Computed values

O3-type sodium chromium disulfide by DFT (r2SCAN) (remark: the magnetic order is undecided) → site magnetic moment (max.) 2.82 Bohr magnetons, saturation magnetisation μ_0M_s 0.49 T, energy of the lowest non-ferromagnetic order relative to the ferromagnetic state 0.0 meV per magnetic atom [experiment: ordered moment = 2.48 μB (for Cr, powder neutron diffraction)]
BaSrYTaO6 (P42/n) by DFT (r2SCAN) → bulk modulus B_0 149 GPa
TiSbCO₅ (Cmce) by r2SCAN+U+rVV10 → V/N 13.8 Å3/atom
MoSi2-type FeAl₂, (001) facet by DFT (r2SCAN) → work function Φ 3.32 eV
MnTiO3F (Cc) by r2SCAN+U → shear modulus 81 GPa, Young's modulus 210 GPa
ordered In₀.₅Al₀.₅Se (I4/mcm) by r2SCAN+rVV10 → mass per unit volume 4.91 g/cm³, cohesive energy E_c 3.73 eV atom⁻¹, total DOS at the Fermi energy 0.018 per eV per atom
Co₆PdPt (Fm-3m) by DFT (r2SCAN) → shear modulus 76 GPa, Young's modulus 204 GPa
Mn₂PdBi₂ (P2/m) by r2SCAN+rVV10 → magnetic moment 0.00 μ_B/atom